Simulation summary

r2SCAN+rVV10 predicts that C16H6CoN10 (space group P21/c, #14) has a Pugh ratio (K/G) of 1.90, a speed of sound (longitudinal) of 4.18 km/s, a transverse speed of sound of 2.32 km/s, an average speed of sound of 2.59 km/s, a Debye temperature of 333 K and a minimal lattice thermal conductivity (k_min) of 0.92 W/mK.
r2SCAN gives Zr10Ga6N (zirconium gallium nitride) (space group P-31m, #162) an average Bader volume of Zr of 16.5 Å3, an average Bader volume of Ga of 24.1 Å3 and an average Bader volume of N of 13.0 Å3.
r2SCAN predicts that Ba2PbPuO6 (barium lead plutonium oxide) (space group Fm-3m, #225) has an effective mass of electrons of 1.90 m_0.
r2SCAN predicts that AgInF6 (silver indium fluoride) (space group R-3, #148) has a distance between the nearest silver and fluorine atoms of 2.07 angstrom and a distance between the nearest indium and fluorine atoms of 2.08 angstrom.
r2SCAN gives the V-Cr-Ni-Ir compound VCrNiIr (space group Pmmm, #47) a principal EFG component Vzz at the V site of -1.56 ×10²¹ V/m², a (Vxx − Vyy)/Vzz at the V site of 0.66, a magnitude of the V quadrupole coupling constant of 1.96 MHz, a frequency of the uppermost V NQR line of 0.401 MHz, a principal EFG component Vzz at the Cr site of 1.31 ×10²¹ V/m² and a (Vxx − Vyy)/Vzz at the Cr site of 0.65.
r2SCAN gives VFeCo (space group I4mm) a mean interband ε″ (800–2500 nm) of 28.
HSE06 predicts that Ra2LuMoO6 (radium lutetium molybdenum oxide) (space group Immm, #71) has a computed minimum direct band gap of 1.07 eV.
r2SCAN gives RbGaCr2O8 (rubidium gallium chromium oxide) (space group C2/m, #12) a G-modulus of 20.5 GPa, a Young modulus of 50.5 GPa, a Poisson coefficient of 0.23, a density of 3.44 g cm⁻³, an inverse volume compressibility of 24.2 GPa and a universal anisotropy index (5G_V/GR + KV/KR − 6) of 2.0.
r2SCAN predicts that Zr3Ir2Zn3 (space group P-62m) has a maximum ρλ over the transport axes of 22.5 ×10⁻¹⁶ Ω m².
r2SCAN gives Mn2ScCP (space group Cmcm, #63) a reflectance at 450 nm of 45 %, a reflectance at 550 nm of 47 %, a reflectance at 633 nm of 53 % and a reflectance at 650 nm of 53 %.
r2SCAN gives CeAg2Si2 (space group I4/mmm) a magnetic moment of 0.00 Bohr magnetons per atom.
r2SCAN+rVV10 predicts that KLiGeCl4 (space group P21/m) has an electron mass parallel to the a-axis of 0.29 m_0 and an effective electron mass in the b direction of 13 m_0.
r2SCAN+rVV10 gives BaYAlS4 (barium yttrium aluminum sulfide) (space group P21/m, #11) a b-axis hole mass mh,b of 0.35 m_0, an effective mass of holes in a direction inclined at 16° to [101] of 4.2 m_0 and a hole effective mass along [10−1] of 6.4 m_0.
r2SCAN+rVV10 gives Rb2WSe4 (rubidium tungsten selenide) (space group Pnma, #62) an effective electron mass in the b direction of 0.62 m_0, an electron mass parallel to the c-axis of 1.4 m_0 and an electron mass parallel to the a-axis of 1.7 m_0.
HSE06 gives CuAcIO6 (space group C2, #5) a computed VBM–CBM gap of 3.50 eV.
HSE06 predicts that Rb3ZnMn2F9 (space group P-3m1) has a largest absolute integrated magnetization in any Mn atomic sphere of 4.27 μB.
r2SCAN+rVV10 predicts that C17H16BrNO (space group P21) has a mean atomic volume of 9.5 Å3/atom.
r2SCAN+U+rVV10 predicts that MoOF3 (space group Cm) has an elastic constant C46 of -1.8 GPa.
r2SCAN gives the Sr-La-Mg compound SrLa3Mg4 (space group Pmmm, #47) an energy width ΔE of the hyperbolic window of 0.00 eV and a mean interband ε″ (800–2500 nm) of 34.
r2SCAN+rVV10 predicts that BaCaAs (barium calcium arsenide) (space group I4/mmm, #139) has a G-modulus of 25.0 GPa, a Young modulus of 60.7 GPa, a Poisson coefficient of 0.21, a density of 4.36 g cm⁻³, an inverse volume compressibility of 35.0 GPa and a universal anisotropy index (5G_V/GR + KV/KR − 6) of 0.60.
r2SCAN gives B19 PdZr a distance between the nearest zirconium and palladium atoms of 2.85 angstrom.
r2SCAN predicts that Pt9Ca3GeB2 (space group P-3m1, #164) has a reflectance at 450 nm of 53 %, a reflectance at 550 nm of 62 %, a reflectance at 633 nm of 58 % and a reflectance at 650 nm of 58 %.
r2SCAN shifted to the HSE06 gap gives ZnY2S4 thiospinel a direct-transition absorption coefficient α(589 nm) of 0.49 per μm and an ideal solar cell efficiency for a 0.5 μm thick absorber with direct absorption only of 11.8 %.
r2SCAN gives DyAgZrS4 (dysprosium silver zirconium sulfide) (space group Imma, #74) a mean atomic volume of 23.6 Å3/atom.
r2SCAN shifted to the HSE06 gap predicts that apatite-type NaSr3YP3O12F (space group P-3, #147) has a no(589 nm) of 1.66 and an index of refraction for c-polarized light (589 nm) of 1.65.
r2SCAN gives TiV6Mn2 (space group C2/m) a colour parameter L* of 82, a colour parameter a* of -1, a yellowness (b*) of 2 and a C* value in CIELAB color space of 3.
r2SCAN gives ordered SrSn0.5Ge1.5 (space group Pnma, #62) an average net Bader charge per Sr atom of 1.37 e, an average net Bader charge per Sn atom of -0.01 e and an average net Bader charge per Ge atom of -0.91 e.
r2SCAN gives Sc3Rh5B2 (scandium rhodium boride) (space group P4/mbm, #127) a Sc 3d projected DOS at the Fermi level (states/eV per Sc atom) of 0.32, a Rh 4d projected DOS at the Fermi level (states/eV per Rh atom) of 0.29 and a B 2p projected DOS at the Fermi level (states/eV per B atom) of 0.23.
r2SCAN gives Sc2HfN3 (space group P-3m1) a G-modulus of 181 GPa, a Young modulus of 431 GPa, a Poisson coefficient of 0.19, a density of 7.52 g cm⁻³, an inverse volume compressibility of 232 GPa and a universal anisotropy index (5G_V/GR + KV/KR − 6) of 0.00.
r2SCAN gives Rb2KHfOF5 (space group I4mm) an average net Bader charge per Rb atom of 0.91 e, an average net Bader charge per K atom of 0.88 e, an average net Bader charge per Hf atom of 2.75 e, an average net Bader charge per O atom of -1.33 e and an average net Bader charge per F atom of -0.82 e.
r2SCAN gives ZnAuCuMg3Y3 (space group P-6, #174) an average Bader volume of Y of 18.0 Å3, an average Bader volume of Mg of 9.0 Å3, an average Bader volume of Cu of 40.9 Å3, an average Bader volume of Au of 40.8 Å3 and an average Bader volume of Zn of 37.2 Å3.
r2SCAN+rVV10 gives Rb2Te2 (rubidium telluride) (space group P-62m, #189) an effective mass of electrons of 0.28 m_0.